{"compound": "B3 BeTe", "method": "DFT-r2SCAN", "calculated bandgap energy [eV]": 2.38, "observed": "band gap = 2.8 eV (zinc blende, 300 K, indirect, optical reflection)"}
{"compound": "monoclinic yttrium magnesium iodide YMgI5", "space_group": "P2/m", "method": "DFT-HSE06", "calculated bandgap energy [eV]": 2.39}
{"compound": "cubic platinum silicide Pt2Si", "space_group": "Fm-3m", "method": "DFT-PBE", "calculated bandgap energy [eV]": 0.00}
{"compound": "tetragonal bismuth zinc titanium oxide Bi2ZnTiO6", "space_group": "I4mm", "method": "QSGW", "calculated bandgap energy [eV]": 3.67}
{"compound": "rhombohedral Cl2 Cs1 I1", "space_group": "R-3m", "method": "DD-RSH-CAM with spin-orbit coupling", "calculated bandgap energy [eV]": 4.60}
{"compound": "cubic Ca1 Po1", "space_group": "F-43m", "method": "r²SCAN+rVV10", "calculated bandgap energy [eV]": 2.70}
{"compound": "tetragonal Ba2 S1 Se2", "space_group": "I4_1md", "method": "r²SCAN+rVV10", "calculated bandgap energy [eV]": 0.93}
{"compound": "monoclinic cesium lithium tungsten oxide CsLiWO4", "space_group": "P2_1/c", "method": "DFT-r2SCAN", "calculated bandgap energy [eV]": 5.58}